alpha-quartz silicon dioxide, H$_{i}$–P$_{Si}$ center, spin magnetic moments of 0 and 1 μB in charge states 0 and -1, respectively; HSE06 (remark: one charge is never the lowest (negative U); from an extrapolated curve; such values missed their lab check); reorganization energy in charge state -1, from the optimized geometry of charge state 0: 3.18 eV
β-trisilicon tetranitride, Vac$_{N}$–Hf$_{Si}$ center, N site, CN = 3 (Si), d$_{avg}$ = 1.73 Å, M = 1 μB (q = 0), 0 μB (q = -1); r2SCAN (remark: such values missed their lab check); reorganization energy in charge state 0, from the optimized geometry of charge state -1: 0.72 eV; dimensionless Huang–Rhys coupling constant S for the defect relaxing in charge state 0 from its charge -1 geometry: 14; energy of the effective phonon mode at charge 0, 1D configuration coordinate for the 0/-1 transition: 41 meV; reorganization energy in charge state -1, from the optimized geometry of charge state 0: 0.73 eV; dimensionless Huang–Rhys coupling constant S for the defect relaxing in charge state -1 from its charge 0 geometry: 14; energy of the effective phonon mode at charge -1, 1D configuration coordinate for the 0/-1 transition: 42 meV
4H-carborundum (No. 186), Sc$_{Si}$–O$_{C}$ center, at the h site of C and the k site of Si, spin moment 0 μB in charge state +1 and 1 μB in charge state 0; r2SCAN (remark: from an extrapolated curve; such values missed their lab check); reorganization energy in charge state 0, from the optimized geometry of charge state +1: 0.83 eV; dimensionless Huang–Rhys coupling constant S for the defect relaxing in charge state 0 from its charge +1 geometry: 20
rocksalt magnesia, N$_{O}$, spin magnetic moments of 1 and 2 μB in charge states +2 and +1, respectively; DD-r2SCAN (remark: one charge is never the lowest (negative U); from an extrapolated curve; such values missed their lab check); reorganization energy in charge state +2, from the optimized geometry of charge state +1: 1.97 eV